According to HSE12, the (010) surface of Hg₂Zn₂STe₃ (space group Cm, monoclinic) (6.5 Å film) has a valence band maximum below the vacuum level of 6.06 eV.
According to r²SCAN+SOC, the (110) surface of LaSc₂In₃ (space group P4/mmm, tetragonal) (10.2 Å film) has a surface energy per unit area of 0.92 J m⁻².
According to AM05, a neutral Ba-site vacancy in Li₃Ba₂NbN₄ (space group C2/c, monoclinic) (60-atom cell) has a cell spin magnetic moment of 2.001 Bohr magnetons and a maximum site-projected spin moment of 0.208 Bohr magnetons.
According to AM05, Fe₆PtNi₂ (space group C2/m, monoclinic) (remark: doubtful: it includes the strain energy of another functional's geometry) has an E_form of -0.01 eV/atom.